Calculated properties

Within a mean-field microkinetic model on rev-vdW-DF2 (worse than guessing on published processes), thermal ALD of Mo on Mo(110) using MoO2Br2 and Zn(C2H5)2 (doses: 10 Pa for 2 s then 100 Pa for 10 s, with 5 s purges) (remark: this model missed its lab check; saturation is unsure, as dense layers rebuild the surface; no growth of Mo, with solid C favoured; that may be false, as this functional puts deposition too far uphill) is found to have a net Mo GPC at 100 °C of 0.00 atoms/nm² and a net Mo GPC at 200 °C of 0.00 atoms/nm².